First-principles data

CdBi2O6 [P-31m] | GGA-PBEsol | density of states within about 0.2 eV of the Fermi energy 0.328 states/eV per atom | G_VRH 36.21 GPa | Hill Young's modulus EH 97.17 GPa | elastic stiffness coefficient c11 200.1 GPa | elastic stiffness coefficient c12 117.7 GPa | elastic stiffness coefficient c13 67.90 GPa